Calculated properties

Compound	Symmetry	Case	Method	Remark	a_iso(²⁷Al) [MHz]	Axial part b of the aluminum-27 hyperfine interaction (A∥ = A_iso + 2b) [MHz]
AlN	-	Pd(Al), charge 0, spin 3/2, about C3v symmetry, nucleus: Al with 4 N at 1.88 to 1.89 Å, 3.11 Å from the atom with the most spin, mean of 3 alike	PBEsol on HSE06 geometries	the isotropic part lacks core polarization	-0.08	0.52
sapphire (Al₂O₃)	-	Os(Al), charge -2, spin 1/2, about C1 symmetry, nucleus: Al with 6 O at 1.79 to 2.15 Å, 2.59 Å from the atom with the most spin	PBEsol on HSE06 geometries	this charge is never the stable one; the isotropic part lacks core polarization	52.4	2.19
HfZrO4	Pc	Al on Zr's site next to F on O's site, polar orthorhombic phase, Hf and Zr in alternate (001) planes, charge +1, spin 1/2, on the O site with 2 Hf and 1 Zr at a mean 2.11 Å, about C1 symmetry, nucleus: Al with 5 O at 1.87 to 1.97 Å, part of the defect, 1.89 Å from the atom with the most spin	HSE06	a lower, rearranged state exists; the isotropic part lacks core polarization	-33.8	0.85